Computed values

We ran r²SCAN on CuCo<sub>2</sub>Ti<sub>3</sub> (space group P-3m1) and found that its K<sub>0</sub> is 150 GPa.
We ran GGA-PBEsol on Cu<sub>3</sub>Pt<sub>2</sub>Co<sub>2</sub> (space group C2/m) and found that its formation enthalpy is 0.02 eV per atom.
When neutral antisite P on the Sn sublattice (3-fold site) in Sn<sub>3</sub>P<sub>4</sub> (space group R-3m) (28-atom cell) is calculated with MS-B86bl, the DOS within ~0.4 eV of E<sub>F</sub> is 0.250 states/eV per atom.
When Na substituting for Ba (20-fold site) in orthorhombic Ba2SiO4 (space group Pnma) (1 in 8) is calculated with GGA-PBEsol, the ΔE<sub>sub</sub> is 4.75 eV.
When Sr<sub>6</sub>AsPSb<sub>2</sub> (space group Pmm2) is calculated with PET-MAD-S 1.6+D3(BJ) (machine-learned potential), the K<sub>0</sub> is 37 GPa.
When substitutional Ge on the Bi site (8-fold site) in Bi<sub>3</sub>Hf<sub>2</sub>Cu (space group P-4m2) (1 in 12) is calculated with MS1, the DOS within ~0.4 eV of E<sub>F</sub> is 0.590 states/eV per atom.
We ran GGA-PBEsol on Mg<sub>2</sub>Hg<sub>2</sub>CdS<sub>4</sub>Se (space group Imm2) and found that its DOS within ~0.4 eV of E<sub>F</sub> is 0.219 states/eV per atom.
We ran GGA-PBEsol on TiSnSrBaO<sub>6</sub> (space group F-43m) and found that its Voigt–Reuss–Hill shear modulus is 101.4 GPa, its Hill Young's modulus E<sub>H</sub> is 253.1 GPa, its highest Γ-point phonon frequency of the simulation cell is 785.0 cm^-1, its polycrystalline Poisson's ratio ν (Hill average) is 0.248, its longitudinal sound velocity v<sub>l</sub> (polycrystalline) is 6.959 km/s and its transverse wave speed c<sub>T</sub> in a polycrystalline solid is 4.026 km/s.